| crystal | symmetry | theory | computed smallest direct gap [eV] |
|---|---|---|---|
| SnGeSe4 | I-4 | GLLB-SC | 2.656 |